GaN, Pt atom occupying a Ga lattice site (PtGa), charge -1, spin 1, about C3v symmetry, nucleus: Ga with 4 N at 1.90 to 1.96 Å, 3.03 Å from the atom with the most spin, mean of 3 alike by PBEsol on HSE06 geometries (remark: the isotropic part lacks core polarization) -> isotropic hf interaction constant a of ⁶⁹Ga 23.8 MHz, axial hyperfine coupling constant b of ⁶⁹Ga (with A∥ = a + 2b) 2.12 MHz
monoclinic Ga2O3, complex of a Zn atom occupying a Ga lattice site and an Al atom occupying a Ga lattice site (ZnGa–AlGa), charge 0, spin 1/2, on the Ga site with 4 O at a mean 1.84 Å and the Ga site with 6 O at a mean 2.00 Å, about C1 symmetry, nucleus: Ga with 4 O at 1.81 to 1.91 Å, 1.91 Å from the atom with the most spin by r2SCAN on HSE06 geometries (remark: the isotropic part lacks core polarization; in a test radical the isotropic part was over 25% off the all-electron value) -> isotropic hf interaction constant a of ⁶⁹Ga -65.0 MHz, axial hyperfine coupling constant b of ⁶⁹Ga (with A∥ = a + 2b) -1.34 MHz